{"compound": "amorphous In-Ga-Zn oxide (In:Ga:Zn = 2:1:3)", "system": "Zn atom (bonded to 4 O; 2.57 Å from the defect) at an O vacancy (charge +2; the missing O was bonded to 2 In and 1 Zn; nearest metals Zn at 2.4 Å, Zn at 2.6 Å, In at 2.7 Å, In at 3.0 Å and In at 3.1 Å)", "method": "r2SCAN", "remark": "such values missed their lab check; a learned potential made the glass", "QCC C_Q for Zn-67 [MHz]": 17.2, "asymmetry η_Q of the quadrupole coupling tensor": 0.22}
{"compound": "amorphous multicomponent oxide with In, Ga and Zn cations in a mole ratio of 1:3:6", "system": "Zn atom (bonded to 3 O and 1 H; to 4 O without the defect; 1.68 Å from the defect) at an O vacancy holding one H (charge +1; as H on metal; the missing O was bonded to 4 Zn; nearest metals Zn at 2.0 Å, Zn at 2.0 Å, Zn at 2.9 Å, Zn at 2.9 Å and Zn at 3.3 Å)", "method": "r2SCAN", "remark": "such values missed their lab check; a learned potential made the glass", "QCC C_Q for Zn-67 [MHz]": 19.6, "asymmetry η_Q of the quadrupole coupling tensor": 0.25}
{"compound": "amorphous In-Ga-Zn oxide (In:Ga:Zn = 2:3:1)", "system": "Zn atom (neighbours O at 1.88, 1.94, 1.97 and 2.07 Å; nearest metal Zn at 2.65 Å; 2.69 Å from the defect) at interstitial H (charge +1; as a hydroxyl; nearest metals Zn at 2.5 Å, In at 2.7 Å, Zn at 2.7 Å, In at 2.8 Å and Ga at 3.1 Å)", "method": "LAK on r2SCAN geometries", "remark": "such values missed their lab check; a learned potential made the glass; includes a lasting rearrangement of the glass", "QCC C_Q for Zn-67 [MHz]": 17.6, "asymmetry η_Q of the quadrupole coupling tensor": 0.19}
{"compound": "amorphous In-Ga-Zn oxide (In:Ga:Zn = 2:1:2)", "system": "Zn atom (bonded to 4 O; 3.19 Å from the defect) at an O vacancy (charge +2; the missing O was bonded to 1 In, 1 Ga and 2 Zn; nearest metals Ga at 2.1 Å, Zn at 2.4 Å, In at 2.6 Å, Zn at 2.8 Å and In at 3.1 Å)", "method": "HSE06 on r2SCAN geometries", "remark": "such values missed their lab check; a learned potential made the glass; includes a lasting rearrangement of the glass; the sign means little, as η is near 1", "QCC C_Q for Zn-67 [MHz]": -21.7}
{"compound": "amorphous InGaZnO4 cooled from the melt at 270 K/ps", "system": "Zn atom (bonded to 3 O; 3.97 Å from the defect) at an O vacancy with one H 4.0 Å away (charge +1; as H on metal; the missing O was bonded to 1 In and 2 Zn; the metals nearest to the vacant site are Zn at 1.8 Å, In at 2.2 Å, Zn at 2.3 Å, In at 2.8 Å and Ga at 3.1 Å)", "method": "HSE06 on r2SCAN geometries", "remark": "such values missed their lab check; a learned potential made the glass; includes a lasting rearrangement of the glass", "QCC C_Q for Zn-67 [MHz]": 38.7}
{"compound": "amorphous InZnO_x (In/Zn = 1/2)", "system": "Zn atom (bonded to 4 O; 2.48 Å from the defect) at interstitial H (charge +1; as a hydroxyl; nearest metals Zn at 2.5 Å, Zn at 2.5 Å, Zn at 2.7 Å, Zn at 2.7 Å and In at 2.8 Å)", "method": "HSE06 on r2SCAN geometries", "remark": "such values missed their lab check; a learned potential made the glass", "QCC C_Q for Zn-67 [MHz]": 19.4}
{"compound": "amorphous multicomponent oxide with In, Ga and Zn cations in a mole ratio of 1:1:4", "system": "Zn atom (bonded to 5 O at 1.97 to 2.41 Å), quenched structure 6, no defects", "method": "r2SCAN", "remark": "such values missed their lab check; a learned potential made the glass", "QCC C_Q for Zn-67 [MHz]": 16.8, "asymmetry η_Q of the quadrupole coupling tensor": 0.35}
{"compound": "amorphous multicomponent oxide with In, Ga and Zn cations in a mole ratio of 1:1:2", "system": "Zn atom (bonded to 5 O; to 4 O without the defect; 1.85 Å from the defect) at an O vacancy (charge +2; the missing O was bonded to 2 In and 2 Zn; nearest metals Zn at 1.8 Å, In at 2.3 Å, In at 2.3 Å, Zn at 2.8 Å and Ga at 3.3 Å)", "method": "LAK on r2SCAN geometries", "remark": "such values missed their lab check; a learned potential made the glass", "QCC C_Q for Zn-67 [MHz]": -17.9}